DFT results

[r2SCAN] AlPO4 (I-4, no. 82): total (electronic + ionic) dielectric constant = 3.7 [expt.: AlPO4 (phase not stated): static permittivity = 3 (microwave dielectric ceramic)]
[r²SCAN and r²SCAN+rVV10] orthorhombic GeS2 (Fdd2): total (electronic + ionic) dielectric constant = 7.0